nickel monosilicide (NiSi) (space group No. 62), substitutional sodium on the silicon site by PBEsol on r2SCAN geometries (remark: not checked against measurements) → Na impurity formation energy, referenced to bulk Na and bulk Si 2.47 eV
extra La atom in amorphous SiOₓ with x = 1.5, charge state 0, averaged over the lowest-energy site in each cell by HSE06 on r2SCAN geometries (remark: not checked against measurements; the glass is a bond-switching model) → solution energy referenced to the isolated La atom -3.53 eV
Mg_i in CDO (SiCOH), CH3/Si = 2/3, charge state 0, averaged over the lowest-energy site in each cell by DFT (r2SCAN) (remark: not checked against measurements; the glass is a bond-switching model) → solution energy with respect to elemental bulk Mg 0.93 eV, solution energy referenced to the isolated Mg atom -0.78 eV
Mo_i in amorphous La2O3, charge state q = +2, electron chemical potential at midgap, average over the cells' most stable sites by DFT (r2SCAN) (remark: not checked against measurements; a learned potential made the glass; charge or spin leaves the guest in some cells; the glass settled further in some cells) → solution energy with respect to elemental bulk Mo 1.39 eV, solution energy referenced to the isolated Mo atom -4.22 eV
low-density amorphous SiO2 with a single Na interstitial, charge state q = +1, electron chemical potential at midgap, average over the cells' most stable sites by DD-PBE0 on r2SCAN geometries (remark: not checked against measurements; the glass is a bond-switching model) → solution energy referenced to the isolated Na atom -3.39 eV
platinum (Pt) (space group No. 225), B at a vacancy trap site, B coordinated by 5 Pt, vacancy formation energy included, relative to α-rhombohedral boron by DFT (r2SCAN) (remark: not checked against measurements; run without spin, though r2SCAN would give the crystal moments) → dissolution energy neglecting zero-point vibrations 0.04 eV
extra In atom in OSG (SiCOH) with a CH3:Si ratio of 1:3, charge state q = +1, electron chemical potential at midgap, average over the cells' most stable sites by DD-PBE0 on r2SCAN geometries (remark: not checked against measurements; the glass is a bond-switching model) → solution energy referenced to the isolated In atom -1.89 eV
iridium monosilicide (IrSi) (space group No. 62), H at a vacancy trap on the Ir sublattice, H adjacent to 1 Ir and 1 Si, including the cost of creating the Ir vacancy, relative to gas-phase H2 and pure iridium by RPBE on rescaled r2SCAN geometries (remark: not checked against measurements) → dissolution energy neglecting zero-point vibrations 1.75 eV, zero-point-corrected dissolution energy (zero-point term from r²SCAN) 1.82 eV
tantalum monocarbide (TaC) (space group No. 225), F at a vacancy trap on the C sublattice, F neighboring 6 Ta and 12 C, vacancy creation included, reference states: F2(g) for added F, elemental carbon for removed C by r2SCAN+rVV10 on rescaled r2SCAN geometries (remark: not checked against measurements) → dissolution energy neglecting zero-point vibrations -1.70 eV, zero-point-corrected dissolution energy (zero-point term from r²SCAN) -1.70 eV
Cu_i in amorphous MgAl2O4, charge state q = -1, electron chemical potential at midgap, average over the cells' most stable sites by DD-PBE0 on r2SCAN geometries (remark: not checked against measurements; a learned potential made the glass) → solution energy referenced to the isolated Cu atom 1.60 eV
Si40O40N18C10H14 model of amorphous SiOCN with 11 at.% hydrogen, one Ar atom, energetically preferred site in one glass model, centered 2.83 Å from the nearest atom of the unperturbed network, closest approach Ar–H at 2.83 Å by r2SCAN+rVV10 (remark: not checked against measurements; the glass is a bond-switching model) → dissolution energy (referenced to the free gas, negative if favorable) -0.28 eV, zero-point energy correction to the solution energy 0.01 eV
hafnium mononitride (HfN) (space group No. 225), substitutional gold on the nitrogen site by DFT (r2SCAN) (remark: not checked against measurements) → defect formation energy of dissolved Au, chemical potentials set by bulk Au and N2 8.01 eV
Al3Sc (space group Pm-3m), F trapped at a vacancy of Al, F next to 1 Al and 2 Sc, including the vacancy's formation, F taken from HF with release of H2, removed Al referred to the pure element by r2SCAN+rVV10 on rescaled r2SCAN geometries (remark: not checked against measurements) → dissolution energy neglecting zero-point vibrations 1.03 eV, zero-point-corrected dissolution energy (zero-point term from r²SCAN) 0.96 eV
titanium disilicide (TiSi2) (space group No. 70), carbon at an interstitial site, preferred site, C with 4 Si nearest neighbors, CH4 as C source and H2 as by-product by r2SCAN+rVV10 on rescaled r2SCAN geometries (remark: not checked against measurements) → dissolution energy neglecting zero-point vibrations 3.20 eV, zero-point-corrected dissolution energy (zero-point term from r²SCAN) 2.62 eV
amorphous-phase Si2N2O, one H2 molecule, energetically preferred site in one glass model, centered 2.7 Å from the nearest atom of the unperturbed network, closest approach H–N at 2.36 Å by r2SCAN on r2SCAN+rVV10 geometries (remark: not checked against measurements; a learned potential made the glass) → dissolution energy (referenced to the free gas, negative if favorable) 0.05 eV
an extra Cs atom in organosilicate glass (SiCOH) with two methyl groups to three Si, charge +1, Fermi level at mid-gap, mean over cells' lowest sites by DD-PBE0 on r2SCAN geometries (remark: not checked against measurements; the glass is a bond-switching model) → solution energy referenced to the isolated Cs atom -3.24 eV
CuAl2 (space group I4/mcm), Pd on Cu's site, rich limits set by the pure elements or spontaneous vacancies, ignoring other compounds by DFT (r2SCAN) (remark: not checked against measurements) → Pd impurity formation energy in the Cu-rich limit, referenced to bulk Pd -1.08 eV, Pd impurity formation energy in the Al-rich limit, referenced to bulk Pd -1.57 eV
cobalt disilicide (CoSi2) (space group No. 225), substitutional molybdenum on the cobalt site, rich limits from the elemental reference phases or the onset of spontaneous vacancy formation, neglecting secondary compound phases by DFT (r2SCAN) (remark: not checked against measurements) → Mo impurity formation energy in the Co-rich limit, referenced to bulk Mo 2.62 eV, Mo impurity formation energy in the Si-rich limit, referenced to bulk Mo 1.39 eV
purple gold (AuAl2) (space group No. 225), Cl at a vacancy trap on the Au sublattice, Cl neighboring 8 Al, incl. Au vacancy formation, μ_Cl from Cl2(g), μ_Au from pure Au by RPBE on rescaled r2SCAN geometries (remark: not checked against measurements) → dissolution energy neglecting zero-point vibrations 2.81 eV
Cu_i in amorphous Ti38B25N37, largest interstitial voids as initial sites, relaxed, arithmetic mean over sites by PBEsol on r2SCAN geometries (remark: not checked against measurements; a learned potential made the glass; the glass settled further at some sites) → solution energy with respect to elemental bulk Cu 0.69 eV
ruthenium monosilicide (RuSi) (space group No. 221), C at a vacancy trap on the Si sublattice, vacancy creation plus C insertion beside 1 Si and 4 Ru, CH4 dissociating to supply C and give off H2, removed Si at the pure element's chemical potential by r2SCAN+rVV10 on rescaled r2SCAN geometries (remark: not checked against measurements) → dissolution energy neglecting zero-point vibrations 4.28 eV, zero-point-corrected dissolution energy (zero-point term from r²SCAN) 3.73 eV
Si28B24N54C8H10 model of amorphous SiBCN with 8 at.% hydrogen, one CO molecule, energetically preferred site in one glass model, centered 2.71 Å from the nearest atom of the unperturbed network, closest approach C–H at 2.39 Å by r2SCAN+rVV10 (remark: not checked against measurements; the glass is a bond-switching model; for the intact gas, which may also react with the glass) → dissolution energy (referenced to the free gas, negative if favorable) -0.33 eV, zero-point energy correction to the solution energy 0.04 eV
Si_i in amorphous TaC, largest interstitial voids as initial sites, relaxed, arithmetic mean over sites by PBEsol on r2SCAN geometries (remark: not checked against measurements; a learned potential made the glass; the glass settled further at some sites) → solution energy with respect to elemental bulk Si -0.44 eV
amorphous-phase Al2O3, one He atom, energetically preferred site in one glass model, centered 2.52 Å from the nearest atom of the unperturbed network, closest approach He–Al at 2.58 Å by r2SCAN on r2SCAN+rVV10 geometries (remark: not checked against measurements; a learned potential made the glass) → dissolution energy (referenced to the free gas, negative if favorable) 0.15 eV
amorphous-phase HfSiO4, one H2 molecule, energetically preferred site in one glass model, centered 2.56 Å from the nearest atom of the unperturbed network, closest approach H–O at 2.45 Å by r2SCAN+rVV10 (remark: not checked against measurements; a learned potential made the glass) → dissolution energy (referenced to the free gas, negative if favorable) -0.29 eV, zero-point energy correction to the solution energy 0.12 eV
an extra Y atom in amorphous Si3N4, charge +1, Fermi level at mid-gap, mean over cells' lowest sites by r2SCAN+rVV10 on r2SCAN geometries (remark: not checked against measurements; a learned potential made the glass; the guest binds to a flaw of the glass in some cells; the glass settled further in some cells) → solution energy with respect to elemental bulk Y -2.03 eV, solution energy referenced to the isolated Y atom -6.37 eV
elemental silver (Ag) (space group No. 225), hydrogen at an interstitial site, preferred site, H chemical potential from H2(g) by RPBE on rescaled r2SCAN geometries → dissolution energy neglecting zero-point vibrations 0.93 eV, zero-point-corrected dissolution energy (zero-point term from r²SCAN) 0.88 eV
Ru_i in amorphous Ta3N5, charge state q = +3, electron chemical potential at midgap, average over the cells' most stable sites by HSE06 on r2SCAN geometries (remark: not checked against measurements; a learned potential made the glass; the glass settled further in some cells) → solution energy referenced to the isolated Ru atom -6.29 eV
titanium diboride (TiB2) (space group No. 191), substitutional cobalt on the titanium site, rich limits from the elemental reference phases or the onset of spontaneous vacancy formation, neglecting secondary compound phases by optB86b-vdW on r2SCAN geometries (remark: not checked against measurements; may not be converged with the cell's size) → Co impurity formation energy in the Ti-rich limit, referenced to bulk Co 4.34 eV, Co impurity formation energy in the B-rich limit, referenced to bulk Co 1.05 eV
amorphous Si46N32C26H28 (SiCN:H, [H] = 21 at.%), one Cl2 molecule, energetically preferred site in one glass model, centered 1.77 Å from the nearest atom of the unperturbed network, closest approach Cl–H at 1.93 Å by PBE0-D3(BJ) on r2SCAN+rVV10 geometries (remark: not checked against measurements; the glass is a bond-switching model; for the intact gas, which may also react with the glass) → dissolution energy (referenced to the free gas, negative if favorable) 0.80 eV
amorphous SiO2 with one OH group to six Si, containing one interstitial In atom, charge state q = +1, electron chemical potential at midgap, average over the cells' most stable sites by PBEsol on r2SCAN geometries (remark: not checked against measurements; the glass is a bond-switching model) → solution energy with respect to elemental bulk In 0.27 eV, solution energy referenced to the isolated In atom -2.46 eV
amorphous-phase Si4O5N2, one H2 molecule, energetically preferred site in one glass model, centered 2.76 Å from the nearest atom of the unperturbed network, closest approach H–O at 2.45 Å by r2SCAN on r2SCAN+rVV10 geometries (remark: not checked against measurements; a learned potential made the glass) → dissolution energy (referenced to the free gas, negative if favorable) -0.01 eV